Computed values

optB88-vdW//rev-vdW-DF2 run on NHCHCHN* dissociation to NCHCHN* + H* on the NiAl(110) surface exposing both Al and Ni (remark: the same calculation in rev-vdW-DF2 missed its lab check) finished: activation energy (Ea) relative to the adsorbed reactant state = 1.10 eV
ωB97M-V//r2SCAN+rVV10 run on β-Si3N4(0001) with 6.0 NH2 and 6.0 NH per nm², reaction N-H* + AlEt3 → N-AlEt2* + C2H6 (first ligand exchange), 1.50 nm² cell (remark: not checked against measurements) finished: adsorption energy before reaction (negative if bound) = -1.63 eV, reaction energy ΔE, separated reactants → separated products = -1.37 eV, energy change from the separated reactants to the separated products, at the energetically preferred site found = -2.10 eV, reaction energy from separated reactants to adsorbed products, before desorption = -1.72 eV, energy required to desorb the gaseous product = 0.35 eV
B2GP-PLYP-D3(BJ)//ωB97X-D3(BJ) run on gaseous 1-C4F8, name: octafluoro-1-butene (remark: not checked against measurements) finished: negative-ion vertical detachment energy = 2.11 eV
r2SCAN + transition-state theory with r2SCAN vibrations run on Al vacancy on the Al/Sc-terminated (211) surface of L1_2 Al3Sc, ideal bulk truncation, energetically most favorable termination (remark: this method missed its lab check on pure metals' adatoms; uses lower magnetic states in which it wasn't relaxed) finished: log10 of the defect diffusivity along [01-1] in cm²/s at 300 °C = -10.8, log10 of the surface diffusion coefficient for mass transport times layer thickness, δD_s in cm³/s, at 100 °C along [01-1] for the stoichiometric crystal = -34.4, log10 of the surface diffusion coefficient for mass transport times layer thickness, δD_s in cm³/s, at 300 °C along [01-1] for the stoichiometric crystal = -25.3, log10 of the surface diffusion coefficient for mass transport times layer thickness, δD_s in cm³/s, at 400 °C along [01-1] for the stoichiometric crystal = -22.8
r2SCAN meta-GGA run on amorphous In-Ga-Zn oxide (In:Ga:Zn = 4:2:3), In atom (neighbours O at 2.11, 2.16, 2.18 and 2.28 Å; nearest metal In at 3.16 Å; 3.2 Å from the defect) with the most spin in its sphere at an O vacancy (charge +1; the missing O was bonded to 2 In and 2 Zn; nearest metals In at 2.0 Å, Zn at 2.2 Å, Zn at 2.6 Å, In at 3.2 Å and In at 3.5 Å) (remark: a learned potential made the glass; it may ionize in a larger cell; this form is never the stable one in HSE06) finished: s-projected atomic spin population (PAW sphere) = 0.114 electrons, p contribution to the atom's net spin in its projector augmented-wave (PAW) sphere = 0.033 electrons, d-orbital spin population in the atom's PAW sphere = 0.003 electrons
r2SCAN with semicore states run on a-InGaZnO4, In atom (bonded to 6 O at 2.05 to 2.34 Å), quenched sample no. 5, free of defects (remark: such values missed their lab check, which had only other elements; a learned potential made the glass; the sign means little, as η is near 1) finished: QCC C_Q for In-115 = -295 MHz
ωB97M-V//ωB97X-D3(BJ) run on the gas-phase dissociation MoCpCl(CO)2⁺ → MoCp(CO)2 + Cl⁺ (remark: not checked against measurements) finished: ΔE_diss(0 K) = 9.93 eV
LAK + Boltzmann transport with a constant mean free path run on intermetallic CaZn5 (space group P6/mmm), r2SCAN-relaxed structure (remark: the same calculation in r2SCAN missed its lab check) finished: 1/(e·abs(mean RH)) at 295 K = 4.62 ×10²² cm⁻³, Hall-effect mobility at 295 K per nm of carrier mean free path = 1.11 cm²/Vs
r2SCAN+rVV10 run on atomic F adsorbed on bare GaSb(110), coverage 0.63 per nm² (remark: this method missed its lab check; a self-trapped state could be lower; the gap nearly closes, so it's sensitive to the cell and method) finished: adsorption energy, negative when adsorption is favourable = -4.02 eV, adsorption energy with respect to 1/2 F2(g) = -3.16 eV
r2SCAN + dilute-defect thermodynamics run on intermetallic AuAl (space group P21/m), interstitial Au (Au(i)), in an interstitial hole, non-split, lowest formation energy among the sites found, unit cell with beta = 92 deg (remark: not checked against measurements) finished: effective defect formation energy E_f,eff from the local Arrhenius slope of concentration at 300 °C, stoichiometric compound = 1.83 eV, apparent activation energy of defect formation at 300 °C for a 0.2 at.% Al excess = 2.26 eV, apparent activation energy of defect formation at 300 °C for a 0.2 at.% Au excess = 1.27 eV
HSE06 hybrid DFT run on L21 ScNi2Ga, r2SCAN-relaxed structure finished: ⟨vF⟩ = 6.81 ×10⁵ m/s
r2SCAN ΔSCF run on amorphous In-Ga-Zn-O (In:Ga:Zn = 1:3:2), In atom (with a share of the trapped electrons; neighbours O at 2.19, 2.23, 2.35, 2.45 and 2.55 Å; nearest metal Zn at 2.72 Å; 2.04 Å from the defect) at an O vacancy (charge 0; the missing O was bonded to 1 In, 1 Ga and 1 Zn; nearest metals Zn at 1.7 Å, In at 2.0 Å, Ga at 2.6 Å, Zn at 3.2 Å and Ga at 3.6 Å) (remark: not checked against measurements; a learned potential made the glass) finished: indium 3d core-level binding energy minus its mean value in the film without defects = -0.61 eV
PBEsol on HSE06 geometries run on wurtzite GaN (space group P63mc), Li on Ga's site, charge -1, spin 1/2, about C3v symmetry, nucleus: Ga with 4 N at 1.93 to 1.96 Å, 1.94 Å from the atom with the most spin, mean of 3 alike (remark: the isotropic part lacks core polarization) finished: ⁶⁹Ga isotropic hyperfine coupling = -67.4 MHz, anisotropic part (A∥ − a_iso)/2 of the ⁶⁹Ga hyperfine interaction = -1.08 MHz
rev-vdW-DF2 run on COH adsorbed on CoSi2(110) exposing both Co and Si atoms finished: nearest surface Si distance from adsorbate C = 1.90 Å, nearest surface Co distance from adsorbate C = 2.05 Å, d(C–O) in the adsorbate = 1.39 Å, d(O–H) in the adsorbate = 0.98 Å
r2SCAN-D4//ωB97X-D3(BJ) run on gas-phase dissociative electron attachment e⁻ + TaCl5(NMe3) → TaCl4(NMe3)⁻ + Cl (remark: not checked against measurements) finished: 0 K thermochemical threshold energy = 2.26 eV
HSE06 hybrid DFT run on FeSi-type RuSi (space group P213), Cl on Si's site (remark: a further charge may be stable; this method missed its lab check) finished: highest stable charge state = 1 e, lower limit of the stable charge states = 0.00 e
HSE06 + Boltzmann transport with a constant relaxation time run on intermetallic LaMg2Ni (space group Cmcm), at the r2SCAN equilibrium geometry, lattice constants ordered a < c < b (remark: the same calculation in r2SCAN missed its lab check on Hall coefficients for a constant mean free path; a component's sign depends on the scattering that is assumed; so anisotropic that a polycrystal's value can lie far from the mean) finished: ordinary Hall coefficient R0 at 295 K in a weak field parallel to a (negative for electron-like carriers) = 5.83 ×10⁻¹⁰ m³/C, ordinary low-field Hall coefficient RH for B ∥ b at 295 K (negative for electrons) = -1.67 ×10⁻¹⁰ m³/C, low-field ordinary RH (295 K, H ∥ c) = -7.15 ×10⁻¹⁰ m³/C, orientation-averaged normal Hall coefficient at 295 K (low field, negative for n-type conduction) = -0.998 ×10⁻¹⁰ m³/C
PBE0-D3(BJ)/SMD//B3LYP-D4 run on Ge–Si bond cleavage in GeH(SiH3)F-SiH3 (a cluster model of SiGe) by F⁻ in aqueous solution, 3 added explicit waters, c(etchant) = 1 mol/L, along the associative path (remark: this method missed its lab check; no saddle was found, so a constrained structure stands in for it) finished: Gibbs energy of the second transition state relative to the separated reactants (Ge-O forms and Ge-Si breaks, 25 °C) = 147.7 kJ/mol
RPBE run on Cl substituting for Si at the coincidence interface of tetragonal WSi2(110) with Si-terminated 3C-SiC(111), one solute atom per 0.71 nm², matched at 4:9 surface cells, rotated by 0.2°, SiC strained by -1.7% and -2.5% (remark: not checked against measurements; an idealized interface, with no sites tried inside the SiC) finished: solute segregation energy to the energetically preferred site from a substitutional site in bulk WSi2 (negative if bound) = -3.08 eV
r2SCAN meta-GGA run on AlP (space group F-43m), Frank partial of vacancy type, Burgers vector 1/3⟨111⟩, line along ⟨110⟩, fault plane (111), lowest core structure found, dipole array with cores 19 Å apart (remark: not checked against measurements) finished: shortest Al-P bond length at the P core = 2.27 Å, d_max(Al–P) at the P core = 2.81 Å, minimum P-P bond length at the P core = 2.18 Å, length of the most extended phosphorus–phosphorus bond at the phosphorus core = 2.26 Å
PBEsol on HSE06 geometries run on low quartz (silicon dioxide), P–Mg defect pair (PSi–MgSi), charge 0, spin 1/2, about C1 symmetry, nucleus: Si with 4 O at 1.58 to 1.64 Å, 4.02 Å from the atom with the most spin (remark: HSE06, which gave the structure, may spread the hole too far; the isotropic part lacks core polarization) finished: ²⁹Si isotropic hyperfine coupling constant = 10.5 MHz, A_dip(²⁹Si) (A∥ = A_iso + 2A_dip) = -0.90 MHz
r2SCAN+rVV10 run on Ta(110)/w-GaN(0001)/Ta(110) capacitor in short circuit, 8 cation planes thick, bcc Ta strained to fit the film, single domain (remark: not checked against measurements; an interface reacted) finished: mid-film ε⊥ (vs. bulk clamped to the film's in-plane lattice) = 0.1 %
r2SCAN+rVV10 run on bare bixbyite In2O3(111), reaction Hf(NMe2)4 → Hf(NMe2)3* + NMe2* (dissociative adsorption), 1.78 nm² surface cell (remark: not checked against measurements; charge probably enters the slab's conduction band, so it's sensitive to the k-mesh and method) finished: E(product) − E(separated reactants) = -3.52 eV, energy change from the separated reactants to the product, at the best site located = -3.73 eV
scalar-relativistic r2SCAN run on isolated system of one neutral vanadium atom and one neutral palladium atom, lowest-energy electronic state found finished: highest occupied molecular orbital energy at a separation of 1.2 Å = -3.43 eV, highest occupied molecular orbital energy at a separation of 1.3 Å = -3.54 eV, highest occupied molecular orbital energy at a separation of 1.4 Å = -3.61 eV, highest occupied molecular orbital energy at a separation of 1.5 Å = -3.67 eV, highest occupied molecular orbital energy at a separation of 1.6 Å = -3.67 eV, highest occupied molecular orbital energy at a separation of 1.8 Å = -3.31 eV
r2SCAN+rVV10 run on organosilicate glass (SiCOH) with one methyl group to three Si (modelled as Si30C10O55H30), one Kr atom, at one cell's lowest site, centred 3.22 Å from the nearest atom of the undisturbed glass, closest contact Kr to H 3.28 Å, at rest (remark: the glass is a bond-switching model) finished: krypton partial charge from Bader analysis = 0.01 e, largest atomic displacement u_max (glass atoms only) = 0.07 Å, glass strain energy = 0.00 eV
LAK on r2SCAN geometries run on β-Ga2O3 (space group C2/m) doped with 9.5×10²⁰ cm⁻³ Ta substituting for 2.5% of the Ga, periodically repeated neutral dopants, site with 6 O neighbors, r2SCAN lattice constants of the pristine host, no SOC (remark: not checked against measurements) finished: mean energy of the lowest majority-spin Ta d level in the conduction band (above the valence band edge) = 3.33 eV, bottom of the lowest majority-spin Ta d level in the conduction band (above the valence band edge) = 3.21 eV, top of the lowest majority-spin Ta d level in the conduction band (above the valence band edge) = 3.44 eV, occupancy f of the lowest Ta-d level in the CB (majority spin) = 100 %, share on Ta of the lowest majority-spin Ta d level in the conduction band = 76 %
ωB97M-V//ωB97X-D3(BJ) run on the gas-phase dissociation FeCp(CO)⁺ → Fe(CO) + Cp⁺ (remark: not checked against measurements; a ground state's spin is unsure) finished: ΔE_diss(0 K) = 5.50 eV
LAK on r2SCAN geometries run on amorphous InGaO_x (In/Ga = 1/5), Ga atom (neighbours O at 1.78, 1.81 and 1.81 Å; H at 1.88 Å; nearest metal In at 3.06 Å; 1.88 Å from the defect) at an O vacancy holding two H (charge +1; as H2; the missing O was bonded to 1 In and 2 Ga; nearest metals Ga at 1.9 Å, Ga at 2.2 Å, In at 2.4 Å, Ga at 3.3 Å and Ga at 3.6 Å) (remark: not checked against measurements; a learned potential made the glass; the isotropic part lacks core polarization; this form is never the stable one in HSE06) finished: isotropic average Tr(A)/3 of the ⁶⁹Ga hyperfine tensor = 186 MHz, gallium-69 principal hyperfine value of least magnitude = 161 MHz, principal ⁶⁹Ga hyperfine coupling constant of intermediate magnitude = 166 MHz, largest-magnitude ⁶⁹Ga A-tensor principal component = 233 MHz
r2SCAN+rVV10 run on a-HfO2 (6.7 OH/nm²) after the reaction O-H* + Ru(EtCp)2 → O-Ru(EtCp)* + EtCpH, reaction Ru(EtCp)* + H2 → RuH(EtCp)* + H* (with that H on an atom that held the fragment), 1.19 nm² supercell (remark: not checked against measurements; one patch of a glass that a learned potential made; the adsorbed molecule has a nearly broken bond; the reference surface relaxed to a lower form) finished: ETS − EIS, with the adsorbed state as initial state (IS) = 0.76 eV
r2SCAN+rVV10 run on bare rutile TiO2(110), Mo atom (in ClMoO2; bonded to 2 O and Cl, and to 3 O of the surface) of the adsorbed product of the step MoO2Cl2 → MoO2Cl* + Cl*, coverage 0.87 per nm² (remark: the product may have lower forms) finished: smallest bonded Mo–O distance = 1.67 Å, maximum Mo–O bond length = 1.82 Å, molybdenum–chlorine bond length = 2.43 Å, closest Mo–O contact distance to the surface = 1.90 Å, length of the longest bond from molybdenum to surface oxygen = 2.36 Å, z − z(top heavy atom of the adsorbate-free surface) = 0.9 Å
LAK on r2SCAN geometries run on amorphous In-Ga-Zn-O (In:Ga:Zn = 2:2:1), O atom (bonded to 2 In, 1 Ga and 1 Zn; 3.67 Å from the defect) at interstitial H (charge +1; as a hydroxyl; nearest metals Ga at 2.5 Å, In at 2.7 Å, Ga at 2.8 Å, Zn at 2.8 Å and In at 2.9 Å) (remark: such values missed their lab check; a learned potential made the glass) finished: ¹⁷O quadrupolar coupling constant C_Q = 2.78 MHz
rev-vdW-DF2 run on amorphous Al2O3 surface model (OH coverage = 7.2 nm⁻²), band of the O-H stretch of OH bonded to Al (3 modes per cell), cell area 1.1 nm² (remark: not checked against measurements; one small patch, and a learned potential made the glass) finished: infrared intensity I⊥ (per cell, field perpendicular to the surface plane) = 42 km/mol